DFT results

Calculations on the B–Cl pair (neutral atoms, isolated) (head-on impact, CM-frame energies, lowest electronic state obtained) with scalar-relativistic PBE0 (remark: not checked against measurements) yield a turning-point distance for a collision energy of 1000 eV of 0.2893 Å and a turning-point distance for a collision energy of 3000 eV of 0.1617 Å.
Calculations on the gas-phase ion-pair formation e⁻ + TeMe → Te⁻ + CH3⁺ + e⁻ with PBE0-D3(BJ)//ωB97X-D3(BJ) (remark: not checked against measurements) yield a thermochemical reaction threshold ΔE(0 K) of 10.37 eV.
With HISS + transition-state theory with r2SCAN prefactors, we obtain for an O vacancy holding two H in amorphous In-Zn oxide (In:Zn = 1:2) (mean over sites) (remark: a learned potential made the glass; not checked against measurements; a larger cell would probably lower r2SCAN's barrier at some sites) a log₁₀(k/s⁻¹), 2 M–H → M–H + hydroxyl via the lowest barrier, charge state 0, 100 °C of -4.1, a log₁₀(k/s⁻¹), 2 M–H → M–H + hydroxyl via the lowest barrier, charge state 0, 250 °C of 0.7 and a log₁₀(k/s⁻¹), 2 M–H → M–H + hydroxyl via the lowest barrier, charge state 0, 400 °C of 3.5.
Calculations on a surface Ir atom (bonded to 9 Ir, and to Ge of the adsorbate; 0.1 Å above the adsorbate-free surface's top heavy atom) beside the adsorbed product of the step GeH4 → GeH3* + H* on clean Ir(111) surface (adsorption density 0.98 nm⁻²) with PBEsol ΔSCF on r2SCAN+rVV10 geometries (remark: its lab check passed, but had no case like this; the product may have lower forms) yield an Ir 4f7/2 binding energy (referenced to the Fermi level, calibrated to one measured line) of 60.41 eV and an Ir 4f7/2 core-level shift with respect to the substrate line of -0.40 eV.
Calculations on single Cu atom on unsupported 1H-phase WSe₂ monolayer with one substitutional O at an upper-face Se site (adsorption geometry, approach from the underside) with r2SCAN+rVV10 (remark: this method missed its lab check) yield a Δz from the sheet mid-plane (positive upward) of -2.99 Å.
With a collision-limit estimate on PBE0-D3(BJ) with Lindemann falloff, we obtain for the gas-phase reaction Si(CH3)3(N(C(CH3)(NCH(CH3)2))(CH(CH3)2)) → Si(CH3)3(N(C(CH3)(N))(CH(CH3)2)) + CH3CHCH3 (remark: not checked against measurements) an upper bound on the rate constant as log10(k/s⁻¹), 300 °C, 100 Pa N₂ of -6.4.
Calculations on the reaction Ru(EtCp)2(g) + 1/2 [AlH(CH3)2]3(g) → RuAl(s) + 1/2 Al(CH3)3(g) + 2 cyclo[C(CHCH3)CHCHCHCH](g) + H2(g) + 3/2 CH4(g) with ωB97M(2) with measured sublimation enthalpies and rev-vdW-DF2's formation energy of the solid (remark: the same calculation in ωB97M-V missed its lab check) yield an enthalpy change of the reaction at 298 K of 1.75 eV.
Calculations on the aqueous equilibrium [Ti(OH)4(H2O)2] + CH2O2 ⇌ [TiO(CHO2)(OH)(H2O)3] + H2O (ligand, in any protonation state: formate) with ωB97M-V/SMD//B3LYP-D4 with 12 explicit outer waters plus a DLPNO-CCSD(T) correction found without them (remark: not checked against measurements, and ωB97M-V/SMD's mean absolute error on binding constants is 1.8 log units) yield a log K value for the reaction at 25 °C of 13.4.
Calculations on the reactant complex of the gas-phase protolysis NbI5 + HCOOH → Nb(HCOO)I4 + HI (singlet) with ωB97X-D3(BJ) yield an entropy minus the summed entropies of the isolated reactants, all at 1 bar and 298 K of -161.3 J/(mol K) and a Hirshfeld partial charge summed over the first reactant's atoms of -0.13 e.
With PBEsol, we obtain for KTaO₃ perovskite ((001) film at +3% biaxial strain, space group Amm2) (remark: not checked against measurements) a strain-induced energy change ΔE from the zero-stress state of 102.7 meV per formula unit and an in-plane stress (σxx + σyy)/2 (tensile positive) of 6.8 GPa.
With HSE06, we obtain for nitrogen vacancy near the SiO₂/GaN(1-100) interface (3.4 Å from the interface 2 plane, in GaN, coordinated to 4 Ga) (remark: one site in one model) a net spin magnetic moment in charge state +1 of 0.00 Bohr magnetons and a nearest Ga–Ga spacing across the vacancy for q = +1 of 3.05 Å.
Calculations on a Li_Ge center in zinc-blende Ge₀.₅Si₀.₅ (F-43m) with r2SCAN yield an unpaired electron number in the q = 0 state of 1, an unpaired electron number in the q = -1 state of 0.0, an unpaired electron number in the q = -2 state of 1, a Li local moment for q = 0 (PAW sphere) of 0.06 Bohr magnetons and a Li local moment for q = -2 (PAW sphere) of 0.00 Bohr magnetons.
With HSE06 ΔSCF on r2SCAN geometries, we obtain for a Ga atom (neighbours O at 1.79, 1.84 and 1.85 Å; H at 1.63 Å; nearest metal In at 3.11 Å; 1.63 Å from the defect) at an O vacancy holding one H (charge +1; as H on metal; the missing O was bonded to 2 In and 1 Ga; nearest metals Ga at 2.0 Å, In at 2.4 Å, In at 2.7 Å, In at 3.1 Å and In at 3.3 Å) in amorphous In-Ga-Zn oxide (In:Ga:Zn = 10:1:1) (remark: not checked against measurements; a learned potential made the glass; without the cell's charged background, about 0.2 eV higher per unit of positive charge) a gallium 2p core-level binding energy minus its mean value in the film without defects of 0.05 eV.
Calculations on the gas-phase reaction Ta(NMe2) → Ta + NMe2 with CCSD(T)//PBE0-D3(BJ) (remark: not checked against measurements; spin-orbit coupling is treated only roughly; the program warned about an electronic state) yield a bond dissociation enthalpy at 298 K of 305.7 kJ/mol.
With RPBE, we obtain for the fcc Cu(111) / 4 atomic planes of W2N (fcc metal with ordered N in half of its octahedral holes)(001) / fcc Cu(111) junction (layers given from bottom to top, coincidence supercell of 10:3:10 surface cells, strain ≤ 1.4%, close-packed directions rotated by 14° then 14° from one crystal to the next, leads in twin orientation) (remark: the same calculation in r2SCAN missed its lab check; an idealized interface) an interface work of adhesion, W₂N/top Cu of 2.08 J/m^2.
With harmonic transition-state theory on r2SCAN+rVV10//rev-vdW-DF2, we obtain for the conversion of adsorbed TiF₄ and adsorbed AlH₃ into adsorbed AlH₃F and adsorbed TiF₃ on Al-terminated Al₃Ti(110) (remark: the same calculation in rev-vdW-DF2 missed its lab check on barriers; may include the slab's own magnetism) a 300 °C reverse rate constant per site at unit coverages, log10(k/s⁻¹) of 7.3.
Calculations on the I2 stacking fault on (0001) in a random wurtzite Al0.667Sc0.333N alloy (local composition same as the bulk alloy (unsegregated)) with HSE06 on r2SCAN geometries (remark: the same calculation in r2SCAN missed its lab check; a relaxation didn't converge) yield a stacking fault energy (SFE) of 534 mJ/m².
Calculations on the transition state of the gas-phase protolysis TiF4 + (CH3)3CNH2 → Ti((CH3)3CNH)F3 + HF (singlet path) with ωB97X-D3(BJ) yield an imag. freq. (abs. value) of 107 1/cm and a Hirshfeld partial charge summed over the first reactant's atoms of -0.19 e.
With B2GP-PLYP-D3(BJ)//ωB97X-D3(BJ), we obtain for the reaction ZrF₂(OH)₂(g) + e⁻ → ZrF₂(OH)⁺(g) + OH⁻(g) + e⁻ (remark: not checked against measurements) a thermochemical reaction threshold ΔE(0 K) of 11.12 eV.
With optB88-vdW//r2SCAN+rVV10, we obtain for the reaction O-H* + RuCpEt(CO)2 → O-RuEt(CO)2* + CpH (RuCpEt(CO)2 = dicarbonyl(cyclopentadienyl)(ethyl)ruthenium) on a-SiO₂ with a surface OH coverage of 4.1 per nm² (supercell area of 1.45 nm²) (remark: r2SCAN+rVV10 missed its lab check on barriers; one patch of a glass that a learned potential made; the reference surface relaxed to a lower form; the slab has a lower form) a transition-state level, with the zero of energy at the separated reactants of 0.13 eV.
Calculations on BaNb4O6 (P4/mmm) (r2SCAN structure) with HSE06 + Boltzmann transport with a constant mean free path (remark: not checked against measurements) yield an orbital MR (B ⊥ I, Bλ = 100 T nm, three-axis average) of 0.74 %, an orbital MR (B ⊥ I, Bλ = 1000 T nm, three-axis average) of 25 %, a longitudinal Lorentz-force magnetoresistance Δρ/ρ0 (three-axis mean, B × mean free path = 100 T nm) of 0.32 % and a longitudinal Lorentz-force magnetoresistance Δρ/ρ0 (three-axis mean, B × mean free path = 1000 T nm) of 4.2 %.
With LAK on r2SCAN geometries, we obtain for Te-doped Si₃Ge (P-4m2, 6.25% of Ge sites substituted, 7.5×10²⁰ cm⁻³) (ordered alloy phase, periodic dopants in the neutral charge state, undoped r2SCAN lattice vectors, spin-orbit effects omitted) (remark: not checked against measurements) a conduction band edge shift ΔEc on doping (lowest split level) of -0.348 eV, an unfolded spectral weight of the lowest component of the split conduction band minimum of 78 %, a dopant-induced shift of the second-lowest CBM sublevel of 0.221 eV and a spectral weight of the second-lowest sublevel of the split CBM of 17 %.
With ωB97M-V//ωB97X-D3(BJ), we obtain for CHI₂⁻(g) → CHI(g) + I⁻(g) (remark: not checked against measurements; a ground state's spin is unsure) an energy change on dissociation at 0 K of 1.38 eV.
Calculations on a freestanding (110)-oriented HfO₂ thin film 8 cation layers thick, cut from the ferroelectric orthorhombic Pca2_1 phase (polar axis [001], F-substituted surfaces, 1 O per 36 Å² on each face exchanged for 2 F apiece) with r2SCAN+rVV10 (remark: not checked against measurements) yield a mean cation–anion bond length in cation layer 1 (numbered from the surface, average of the two faces) of 2.071 Å, a mean cation–anion bond length in cation layer 2 (numbered from the surface, average of the two faces) of 2.122 Å, a mean cation–anion bond length in cation layer 3 (numbered from the surface, average of the two faces) of 2.125 Å and a mean cation–anion bond length in cation layer 4 (numbered from the surface, average of the two faces) of 2.129 Å.